crystal & symmetry & system & theory & remark & result \\
\hline
ScInAlN3 & P3m1, trigonal & uniaxial ε_[11-20] = +1.5%, ε⊥ = 0 & r2SCAN & - & mean NN distance 2.178 Å; min. Sc–1NN distance 2.212 Å; maximum distance from Sc to its first-shell neighbors 2.246 Å \\
GeSnO2 & P4/nmm, tetragonal & under 2 GPa pressure & rev-vdW-DF2 & - & volume strain εV -5.065 % \\
BaPbTi2O6 & Pmm2, orthorhombic & +2% axial strain in the [001] direction & PBEsol & - & computed band gap 2.05 eV \\
MgZnO2 & Cmmm & -1.6% biaxial strain in the (001) plane & vdW-DF-cx+U & - & mean atomic volume 11.9 Å³ per atom \\
K4ZnP2 & R-3m, rhombohedral & +1% equibiaxial strain in (0001), other strain components zero & HSE06@PBE & - & computed band gap 1.52 eV \\
MoReS3Se & - & sheet, +1% biaxial strain in its plane & PBEsol & doubtful & work function Φ 4.22 eV \\
CaIn2Se4 & Aem2, orthorhombic & - & r2SCAN & doubtful & directionally averaged hole effective mass (harmonic mean) 1.009 m_e \\
CuPt-ordered In2PAs & - & (0001) plane strained biaxially by +2% & PBEsol & - & mean atomic volume 27.4 Å³ per atom \\
Cu2MnGaSe4 & I-4, tetragonal & -1% axial strain in the [001] direction & MACE-MPA-0 (machine-learned potential) & - & total energy per atom referenced to zero strain 0.210 meV per atom; uniaxial stress (tension positive) -0.294 GPa \\
Pt2CuAl & I-4m2, tetragonal & - & EAM (force field) & without LO-TO splitting & highest-frequency Γ mode without LO–TO splitting 283 cm^-1 \\
Sr2ZrMnO6 & P4/mmm, tetragonal & - & CHGNet 0.3.0 (machine-learned potential) & - & elastic stiffness coefficient c44 50.73 GPa; polycrystalline Poisson's ratio ν (Hill average) 0.292; vL (polycrystal) 6.508 km s⁻¹; transverse acoustic velocity vT in polycrystalline form 3.525 km s⁻¹; elastic Debye temperature θD 493.9 K \\
Ta3Ag & Pm-3n, cubic & - & PET-OMat-S (machine-learned potential) & - & ΔEf 0.24 eV atom⁻¹ \\